Computed values

RPBE on r2SCAN+rVV10 geometries run on wurtzite-phase Zn0.67Mg0.33O (0001) layer between two grounded B-terminated TiB2 (0001) contacts, 8 cation planes thick, ordered alloy with zigzag chains of the rarer cation, AlB2-type TiB2 strained to fit the film, abrupt single-domain model (remark: the same calculation in HSE06 missed its lab check; the electrode is strained by up to 7.3%; an electrode reconstructed; carriers spilled into the film in r2SCAN+rVV10, so barriers and fields reflect a pinned band edge, not the interface) finished: electron barrier height for polarization directed away from the interface = -1.12 eV, Schottky barrier for electrons Φ_Bn (P toward the contact) = 1.11 eV, hole barrier height for polarization directed away from the interface = 2.92 eV, Φ_p (P pointing toward the interface) = 0.69 eV
RPBE on r2SCAN+rVV10 geometries run on short-circuited metal-insulator-metal stack (metal: Mo(110), insulator: wurtzite Al0.67Sc0.33N(0001)), 8 cation planes thick, ordered alloy with zigzag chains of the rarer cation, bcc Mo strained to fit the film, abrupt single-domain model, with 1/3 H added for each outermost cation at its top interface, polarized toward the top interface (remark: the same calculation in HSE06 missed its lab check) finished: electron barrier height for polarization directed away from the interface = 0.95 eV, Schottky barrier for electrons Φ_Bn (P toward the contact) = 1.25 eV, hole barrier height for polarization directed away from the interface = 2.07 eV, Φ_p (P pointing toward the interface) = 1.77 eV
HSE06 band edges on the r2SCAN+rVV10 line-up run on thin-film GaN(0001) capacitor (wurtzite phase, NiO2-terminated LaNiO3(001) electrodes, short-circuited), 8 cation planes thick, cubic perovskite LaNiO3 strained to fit the film, single domain (remark: this method missed its lab check; an electrode reconstructed; an interface reacted; sensitive to spin; in GaN, electron barriers came out too high and hole barriers too low) finished: electron barrier height for polarization directed away from the interface = 1.51 eV, Schottky barrier for electrons Φ_Bn (P toward the contact) = 1.44 eV, hole barrier height for polarization directed away from the interface = 1.75 eV, Φ_p (P pointing toward the interface) = 1.82 eV
PBEsol on r2SCAN+rVV10 geometries run on a shorted capacitor of wurtzite ZnO (0001) between Hf(0001) electrodes, 8 cation planes thick, hcp Hf strained to fit the film, single domain (remark: the same calculation in HSE06 missed its lab check; an interface reacted; sensitive to the k-mesh; a band edge is near the Fermi level in r2SCAN+rVV10, so carriers may spill into the film) finished: electron barrier height for polarization directed away from the interface = -0.47 eV, Schottky barrier for electrons Φ_Bn (P toward the contact) = -0.25 eV, hole barrier height for polarization directed away from the interface = 1.17 eV, Φ_p (P pointing toward the interface) = 0.96 eV
PBEsol with a finer k-mesh on r2SCAN+rVV10 geometries run on short-circuited TiN(111)/ZrO2(001)/TiN(111) capacitor with a polar Pca2_1 film and Ti-terminated electrodes, 8 cation planes thick, rock-salt TiN strained to fit the film, abrupt single-domain model, polarization counted from cubic fluorite, with 1/2 N added for each outermost cation at its top interface, polarized toward the top interface (remark: the same calculation in HSE06 missed its lab check) finished: electron barrier height for polarization directed away from the interface = 0.79 eV, Schottky barrier for electrons Φ_Bn (P toward the contact) = 0.43 eV, hole barrier height for polarization directed away from the interface = 3.07 eV, Φ_p (P pointing toward the interface) = 3.43 eV
PBEsol on r2SCAN+rVV10 geometries run on short-circuited Pt(111)/Hf0.5Zr0.5O2(111)/Pt(111) capacitor with the film in the ferroelectric Pca2_1 phase, 6 cation planes thick, ordered alloy, fcc Pt strained to fit the film, abrupt single-domain model, polarization counted from cubic fluorite, with 1 O removed for each outermost cation at its top interface, polarized toward the top interface (remark: the same calculation in HSE06 missed its lab check; an electrode reconstructed; the film became polar in the plane at an interface) finished: electron barrier height for polarization directed away from the interface = 1.90 eV, Schottky barrier for electrons Φ_Bn (P toward the contact) = 1.03 eV, hole barrier height for polarization directed away from the interface = 2.08 eV, Φ_p (P pointing toward the interface) = 2.95 eV
PBEsol on r2SCAN+rVV10 geometries run on a shorted capacitor of polar (Pca21) Hf0.5Zr0.5O2 (001) between Mo(110) electrodes, 8 cation planes thick, ordered alloy, bcc Mo strained to fit the film, abrupt single-domain model, polarization counted from cubic fluorite, with Pt in place of the metal of the electrode's first plane at its top interface, polarized toward the top interface (remark: the same calculation in HSE06 missed its lab check; an electrode reconstructed) finished: electron barrier height for polarization directed away from the interface = 1.57 eV, Schottky barrier for electrons Φ_Bn (P toward the contact) = 2.87 eV, hole barrier height for polarization directed away from the interface = 2.52 eV, Φ_p (P pointing toward the interface) = 1.23 eV
r2SCAN+rVV10 run on shorted metal-ferroelectric-metal structure of Pca2_1 Hf0.5Zr0.5O2(111) with Re(0001) as top and bottom electrodes, 6 cation planes thick, ordered alloy, hcp Re strained to fit the film, abrupt single-domain model, polarization counted from cubic fluorite (remark: the same calculation in HSE06 missed its lab check) finished: electron barrier height for polarization directed away from the interface = 1.64 eV, Schottky barrier for electrons Φ_Bn (P toward the contact) = 1.80 eV, hole barrier height for polarization directed away from the interface = 2.94 eV, Φ_p (P pointing toward the interface) = 2.79 eV
PBEsol with a finer k-mesh on r2SCAN+rVV10 geometries run on a shorted capacitor of polar (Pca21) Hf0.5Zr0.5O2 (001) between Ta-ended TaN(111) electrodes, 8 cation planes thick, ordered alloy, rock-salt TaN strained to fit the film, abrupt single-domain model, polarization counted from cubic fluorite, with 1/2 O added for each outermost cation at its top interface, polarized away from the top interface (remark: the same calculation in HSE06 missed its lab check; an electrode reconstructed) finished: electron barrier height for polarization directed away from the interface = 0.55 eV, Schottky barrier for electrons Φ_Bn (P toward the contact) = 1.54 eV, hole barrier height for polarization directed away from the interface = 3.51 eV, Φ_p (P pointing toward the interface) = 2.52 eV
HSE06 band edges on the r2SCAN+rVV10 line-up run on wurtzite-phase Zn0.67Mg0.33O (0001) layer between two grounded Zr-terminated ZrB2 (0001) contacts, 8 cation planes thick, ordered alloy with zigzag chains of the rarer cation, AlB2-type ZrB2 strained to fit the film, single domain (remark: this method missed its lab check; an interface reacted; sensitive to the k-mesh; carriers spilled into the film in r2SCAN+rVV10, so barriers and fields reflect a pinned band edge, not the interface) finished: electron barrier height for polarization directed away from the interface = -0.45 eV, Schottky barrier for electrons Φ_Bn (P toward the contact) = 0.53 eV, hole barrier height for polarization directed away from the interface = 3.88 eV, Φ_p (P pointing toward the interface) = 2.90 eV
r2SCAN+rVV10 run on short-circuited TiN(111)/Hf0.5Zr0.5O2(001)/TiN(111) capacitor with a polar Pca2_1 film and N-terminated electrodes, 8 cation planes thick, ordered alloy, rock-salt TiN strained to fit the film, abrupt single-domain model, polarization counted from cubic fluorite, with 1/2 O added and 1/2 H added for each outermost cation at its top interface, polarized toward the top interface (remark: the same calculation in HSE06 missed its lab check; an electrode reconstructed) finished: electron barrier height for polarization directed away from the interface = 2.13 eV, Schottky barrier for electrons Φ_Bn (P toward the contact) = 2.37 eV, hole barrier height for polarization directed away from the interface = 2.48 eV, Φ_p (P pointing toward the interface) = 2.24 eV
spin-polarized r2SCAN+rVV10 on geometries relaxed without spin run on a shorted capacitor of polar (Pca21) Hf0.5Zr0.5O2 (001) between O-ended RuO2(100) electrodes, 8 cation planes thick, ordered alloy, rutile RuO2 strained to fit the film, abrupt single-domain model, polarization counted from cubic fluorite, with 1/2 O added for each outermost cation at its top interface, polarized away from the top interface (remark: the same calculation in HSE06 missed its lab check; sensitive to spin; the film became distorted at an interface) finished: electron barrier height for polarization directed away from the interface = 4.08 eV, Schottky barrier for electrons Φ_Bn (P toward the contact) = 2.10 eV, hole barrier height for polarization directed away from the interface = 0.54 eV, Φ_p (P pointing toward the interface) = 2.52 eV
PBEsol with a finer k-mesh on r2SCAN+rVV10 geometries run on short-circuited TiN(111)/wz-Al0.67Sc0.33N(0001)/TiN(111) heterostructure with each electrode terminated by its Ti plane, 8 cation planes thick, ordered alloy with zigzag chains of the rarer cation, rock-salt TiN strained to fit the film, abrupt single-domain model, with Mo in place of the metal of the electrode's first plane at its top interface, polarized away from the top interface (remark: the same calculation in HSE06 missed its lab check; the electrode is strained by up to 5.6%; an electrode reconstructed) finished: electron barrier height for polarization directed away from the interface = 0.67 eV, Schottky barrier for electrons Φ_Bn (P toward the contact) = 1.42 eV, hole barrier height for polarization directed away from the interface = 2.21 eV, Φ_p (P pointing toward the interface) = 1.46 eV
spin-polarized r2SCAN+rVV10 on geometries relaxed without spin run on a shorted capacitor of polar (Pca21) HfO2 (001) between Ti-ended TiN(111) electrodes, 8 cation planes thick, rock-salt TiN strained to fit the film, abrupt single-domain model, polarization counted from cubic fluorite, with 1/2 O removed and 1/2 F added for each outermost cation at its top interface, polarized toward the top interface (remark: the same calculation in HSE06 missed its lab check) finished: electron barrier height for polarization directed away from the interface = 1.07 eV, Schottky barrier for electrons Φ_Bn (P toward the contact) = 0.97 eV, hole barrier height for polarization directed away from the interface = 3.88 eV, Φ_p (P pointing toward the interface) = 3.99 eV
PBEsol on r2SCAN+rVV10 geometries run on short-circuited Ir(111)/Hf0.5Zr0.5O2(111)/Ir(111) capacitor with the film in the ferroelectric Pca2_1 phase, 6 cation planes thick, ordered alloy, fcc Ir strained to fit the film, abrupt single-domain model, polarization counted from cubic fluorite, with 1 O added for each outermost cation at its top interface, polarized away from the top interface (remark: the same calculation in HSE06 missed its lab check) finished: electron barrier height for polarization directed away from the interface = 2.81 eV, Schottky barrier for electrons Φ_Bn (P toward the contact) = 2.02 eV, hole barrier height for polarization directed away from the interface = 1.14 eV, Φ_p (P pointing toward the interface) = 1.93 eV
r2SCAN+rVV10 run on shorted PbTiO3-based FeCAP (P4mm phase, (001) orientation) with Pt(001) electrodes, 17 cation planes thick, ending in PbO, fcc Pt strained to fit the film, abrupt single-domain model, with Ba in place of all the outermost cations at its top interface, polarized away from the top interface (remark: the same calculation in HSE06 missed its lab check) finished: electron barrier height for polarization directed away from the interface = 1.56 eV, Schottky barrier for electrons Φ_Bn (P toward the contact) = 0.94 eV, hole barrier height for polarization directed away from the interface = 0.47 eV, Φ_p (P pointing toward the interface) = 1.09 eV
TASK on r2SCAN+rVV10 geometries run on short-circuited metal-insulator-metal stack (metal: Pt(111), insulator: wurtzite AlN(0001)), 8 cation planes thick, fcc Pt strained to fit the film, abrupt single-domain model, with 1 N removed and 1 O added for each outermost cation at its top interface, polarized away from the top interface (remark: the same calculation in HSE06 missed its lab check; an electrode reconstructed) finished: electron barrier height for polarization directed away from the interface = 3.54 eV, Schottky barrier for electrons Φ_Bn (P toward the contact) = 4.39 eV, hole barrier height for polarization directed away from the interface = 2.49 eV, Φ_p (P pointing toward the interface) = 1.65 eV
r2SCAN+rVV10 run on a shorted capacitor of polar (Pca21) ZrO2 (001) between Mo(110) electrodes, 8 cation planes thick, bcc Mo strained to fit the film, abrupt single-domain model, polarization counted from cubic fluorite, with 1/2 F added for each outermost cation at its top interface, polarized away from the top interface (remark: the same calculation in HSE06 missed its lab check) finished: electron barrier height for polarization directed away from the interface = 1.46 eV, Schottky barrier for electrons Φ_Bn (P toward the contact) = 1.42 eV, hole barrier height for polarization directed away from the interface = 2.96 eV, Φ_p (P pointing toward the interface) = 3.00 eV
HSE06 band edges on the r2SCAN+rVV10 line-up run on Ag(001)/PbTiO3(001)/SrRuO3(001) capacitor, listed top to bottom, with SrO-ended SrRuO3 and tetragonal P4mm PbTiO3, in short circuit, 17 cation planes thick, ending in TiO2, cubic perovskite SrRuO3 and fcc Ag strained to fit the film, abrupt single-domain model, polarized away from the top interface, reached by spontaneous reversal from the opposite polarity (remark: this method missed its lab check; the top electrode is strained by up to 5.0%; sensitive to the k-mesh; carriers spilled into the film in r2SCAN+rVV10, so barriers and fields reflect a pinned band edge, not the interface) finished: electron barrier height for polarization directed away from the interface = 1.36 eV, Schottky barrier for electrons Φ_Bn (P toward the contact) = 0.15 eV, hole barrier height for polarization directed away from the interface = 1.52 eV, Φ_p (P pointing toward the interface) = 2.72 eV
r2SCAN+rVV10 run on short-circuited ZrN(111)/Hf0.5Zr0.5O2(001)/ZrN(111) capacitor with a polar Pca2_1 film and N-terminated electrodes, 8 cation planes thick, ordered alloy, rock-salt ZrN strained to fit the film, abrupt single-domain model, polarization counted from cubic fluorite (remark: the same calculation in HSE06 missed its lab check; the electrode is strained by up to 6.7%; an electrode reconstructed) finished: electron barrier height for polarization directed away from the interface = 0.68 eV, Schottky barrier for electrons Φ_Bn (P toward the contact) = 1.17 eV, hole barrier height for polarization directed away from the interface = 3.96 eV, Φ_p (P pointing toward the interface) = 3.47 eV
LDA on r2SCAN+rVV10 geometries run on a shorted capacitor of wurtzite ZnO (0001) between NiAl(110) electrodes, 8 cation planes thick, CsCl-type NiAl strained to fit the film, abrupt single-domain model (remark: the same calculation in HSE06 missed its lab check; carriers spilled into the film in r2SCAN+rVV10, so barriers and fields reflect a pinned band edge, not the interface) finished: electron barrier height for polarization directed away from the interface = -1.05 eV, Schottky barrier for electrons Φ_Bn (P toward the contact) = -0.17 eV, hole barrier height for polarization directed away from the interface = 1.81 eV, Φ_p (P pointing toward the interface) = 0.92 eV
TASK on r2SCAN+rVV10 geometries run on short-circuited Rh(111)/Hf0.5Zr0.5O2(111)/Rh(111) capacitor with the film in the ferroelectric Pca2_1 phase, 6 cation planes thick, ordered alloy, fcc Rh strained to fit the film, abrupt single-domain model, polarization counted from cubic fluorite, with 1/2 O added and 1/2 H added for each outermost cation at its top interface, polarized away from the top interface (remark: the same calculation in HSE06 missed its lab check) finished: electron barrier height for polarization directed away from the interface = 2.69 eV, Schottky barrier for electrons Φ_Bn (P toward the contact) = 2.62 eV, hole barrier height for polarization directed away from the interface = 2.65 eV, Φ_p (P pointing toward the interface) = 2.72 eV
PBEsol with a finer k-mesh on r2SCAN+rVV10 geometries run on shorted metal-ferroelectric-metal structure of Pca2_1 HfO2(001) with W(110) as top and bottom electrodes, 8 cation planes thick, bcc W strained to fit the film, abrupt single-domain model, polarization counted from cubic fluorite, with 1/2 O removed for each outermost cation at its top interface, polarized away from the top interface (remark: the same calculation in HSE06 missed its lab check) finished: electron barrier height for polarization directed away from the interface = 1.59 eV, Schottky barrier for electrons Φ_Bn (P toward the contact) = 2.10 eV, hole barrier height for polarization directed away from the interface = 2.81 eV, Φ_p (P pointing toward the interface) = 2.31 eV
RPBE on r2SCAN+rVV10 geometries run on short-circuited NbN(111)/wz-Al0.86B0.14N(0001)/NbN(111) heterostructure with each electrode terminated by its Nb plane, 8 cation planes thick, ordered alloy with zigzag chains of the rarer cation, rock-salt NbN strained to fit the film, single domain (remark: the same calculation in HSE06 missed its lab check; an electrode reconstructed; an interface reacted) finished: electron barrier height for polarization directed away from the interface = 1.72 eV, Schottky barrier for electrons Φ_Bn (P toward the contact) = 2.13 eV, hole barrier height for polarization directed away from the interface = 2.82 eV, Φ_p (P pointing toward the interface) = 2.41 eV
PBEsol on r2SCAN+rVV10 geometries run on short-circuited TaC(111)/wz-ZnO(0001)/TaC(111) heterostructure with each electrode terminated by its C plane, 8 cation planes thick, rock-salt TaC strained to fit the film, abrupt single-domain model (remark: the same calculation in HSE06 missed its lab check; carriers spilled into the film in r2SCAN+rVV10, so barriers and fields reflect a pinned band edge, not the interface) finished: electron barrier height for polarization directed away from the interface = -1.22 eV, Schottky barrier for electrons Φ_Bn (P toward the contact) = 0.25 eV, hole barrier height for polarization directed away from the interface = 1.92 eV, Φ_p (P pointing toward the interface) = 0.45 eV
HSE06 band edges on the r2SCAN+rVV10 line-up run on shorted PbZr0.5Ti0.5O3-based FeCAP (P4mm phase, (001) orientation) with Pd(001) electrodes, 17 cation planes thick, ending in (Zr,Ti)O2, ordered alloy, fcc Pd strained to fit the film, abrupt single-domain model (remark: this method missed its lab check; sensitive to spin) finished: electron barrier height for polarization directed away from the interface = 2.00 eV, Schottky barrier for electrons Φ_Bn (P toward the contact) = 0.82 eV, hole barrier height for polarization directed away from the interface = 1.55 eV, Φ_p (P pointing toward the interface) = 2.73 eV
LDA on r2SCAN+rVV10 geometries run on a shorted capacitor of polar (Pca21) Hf0.5Zr0.5O2 (001) between W(110) electrodes, 8 cation planes thick, ordered alloy, bcc W strained to fit the film, abrupt single-domain model, polarization counted from cubic fluorite, with Ru in place of the metal of the electrode's first plane at its top interface, polarized away from the top interface (remark: the same calculation in HSE06 missed its lab check) finished: electron barrier height for polarization directed away from the interface = 1.63 eV, Schottky barrier for electrons Φ_Bn (P toward the contact) = 1.69 eV, hole barrier height for polarization directed away from the interface = 2.35 eV, Φ_p (P pointing toward the interface) = 2.29 eV
RPBE on r2SCAN+rVV10 geometries run on a shorted capacitor of wurtzite Al0.67Sc0.33N (0001) between Ru(0001) electrodes, 8 cation planes thick, ordered alloy with zigzag chains of the rarer cation, hcp Ru strained to fit the film, abrupt single-domain model, with 1/3 N added for each outermost cation at its top interface, polarized away from the top interface (remark: the same calculation in HSE06 missed its lab check) finished: electron barrier height for polarization directed away from the interface = 1.77 eV, Schottky barrier for electrons Φ_Bn (P toward the contact) = 1.51 eV, hole barrier height for polarization directed away from the interface = 1.13 eV, Φ_p (P pointing toward the interface) = 1.39 eV
HSE06 band edges on the r2SCAN+rVV10 line-up run on WSi2(110)/w-Al0.86B0.14N(0001)/WSi2(110) heterostructure under short-circuit boundary conditions, 8 cation planes thick, ordered alloy with zigzag chains of the rarer cation, tetragonal WSi2 strained to fit the film, single domain (remark: this method missed its lab check; an interface reacted) finished: electron barrier height for polarization directed away from the interface = 3.18 eV, Schottky barrier for electrons Φ_Bn (P toward the contact) = 2.67 eV, hole barrier height for polarization directed away from the interface = 2.66 eV, Φ_p (P pointing toward the interface) = 3.16 eV
TASK on r2SCAN+rVV10 geometries run on shorted capacitor of polar (Pca21) Hf0.5Zr0.5O2 (001) on Ti-ended TiN(111) and under RuAl(110), 8 cation planes thick, ordered alloy, rock-salt TiN and CsCl-type RuAl strained to fit the film, abrupt single-domain model, polarization counted from cubic fluorite, polarized toward the top interface (remark: the same calculation in HSE06 missed its lab check) finished: electron barrier height for polarization directed away from the interface = 1.28 eV, Schottky barrier for electrons Φ_Bn (P toward the contact) = 2.20 eV, hole barrier height for polarization directed away from the interface = 4.08 eV, Φ_p (P pointing toward the interface) = 3.17 eV
PBEsol with a finer k-mesh on r2SCAN+rVV10 geometries run on shorted MFM stack of RuAl(110)/o-Hf0.5Zr0.5O2(001) (Pca21)/RuAl(110), 8 cation planes thick, ordered alloy, CsCl-type RuAl strained to fit the film, abrupt single-domain model, polarization counted from cubic fluorite, with 1/2 O removed for each outermost cation at its top interface, polarized away from the top interface (remark: the same calculation in HSE06 missed its lab check) finished: electron barrier height for polarization directed away from the interface = 1.22 eV, Schottky barrier for electrons Φ_Bn (P toward the contact) = 1.55 eV, hole barrier height for polarization directed away from the interface = 2.84 eV, Φ_p (P pointing toward the interface) = 2.50 eV
RPBE on r2SCAN+rVV10 geometries run on shorted metal-ferroelectric-metal structure of Pca2_1 ZrO2(001) with Pd(111) as top and bottom electrodes, 8 cation planes thick, fcc Pd strained to fit the film, abrupt single-domain model, polarization counted from cubic fluorite (remark: the same calculation in HSE06 missed its lab check; the electrode is strained by up to 5.9%) finished: electron barrier height for polarization directed away from the interface = 1.92 eV, Schottky barrier for electrons Φ_Bn (P toward the contact) = 2.56 eV, hole barrier height for polarization directed away from the interface = 2.01 eV, Φ_p (P pointing toward the interface) = 1.37 eV